First-principles data

Formula & Method & Remark & Reaction threshold energy from thermochemistry at 0 K [eV] \\
\hline
dissociative electron ionisation of an isolated IrOF molecule into IrO⁺, atomic fluorine and 2 outgoing electrons & ωB97M-V//ωB97X-D3(BJ) & not checked against measurements & 14.49 \\